DFT results

1. Ca3LaRh4Sn8 in Cm, at p = 3 GPa: GGA-PBEsol density of states within about 0.4 eV of the Fermi level 0.388 states/eV per atom
2. WVS2Te2 in P-6m2, FM: rev-vdW-DF2 density of states within about 0.4 eV of the Fermi level 0.652 states/eV per atom, spin polarisation near the Fermi level -12.41 %, largest spin moment on one atom 0.492 μB
3. Ti3C2Si in P63/mmc, at 6 GPa: LDA density of states within about 0.4 eV of the Fermi level 0.306 states/eV per atom
4. C18H8N4Te2 in C2/m, ε_biax = +2% in the (001) plane: r²SCAN density of states within about 0.4 eV of the Fermi level 0.127 states/eV per atom
5. MgAgZn2Te4 in Ama2, with the lattice vectors of MgAgZn2Se4: mBEEF density of states within about 0.4 eV of the Fermi level 0.268 states/eV per atom
6. TaMo3S7Te in P3m1, strained +6.75% in shear between [11-20] and [1-100]: mBEEF density of states within about 0.4 eV of the Fermi level 0.232 states/eV per atom
7. U2Co3Al in P6_3/mmc: HSE06 density of states within about 0.4 eV of the Fermi level 0.720 states/eV per atom
8. Ta3Nb2MoC6 in P3m1: r²SCAN density of states within about 0.4 eV of the Fermi level 0.379 states/eV per atom